DFT results

Compound  Symmetry  Method  Mixing energy relative to CoAg and CoCu in the P-6m2 structure [meV per atom]
Co2CuAg  Pmm2, No. 25  PET-OMat-S (machine-learned potential)  33.47